Calculated properties

According to DFT (r2SCAN), Sc4CuAu2Ga (R-3m) has a zz component of the Au electric-field-gradient tensor in its principal axis system of 0.35 ×10²¹ V/m² and an EFG asymmetry (Au) of 0.00.